Calculated properties

compound	space group	case	functional	result
Na2Pb2S3	C2/m	+0.75% uniaxial strain along [001]	GGA-PBEsol	static dielectric constant 38.4
rhombohedral In6CdSr3O12Te	R3m	-	r²SCAN	E_f -1.86 eV/atom